Computed values

We ran HSE06 on r2SCAN geometries on an O atom (bonded to 3 Ga; to 4 Ga without the defect; 3.03 Å from the defect) at interstitial H (charge +1; as a hydroxyl; nearest metals Ga at 2.3 Å, Ga at 2.3 Å, Ga at 2.5 Å, Ga at 2.5 Å and Ga at 3.1 Å) in amorphous Ga2O3 (remark: such values missed their lab check; a learned potential made the glass) and found that its ¹⁷O quadrupole coupling C_Q (eQV_zz/h) is -4.44 MHz.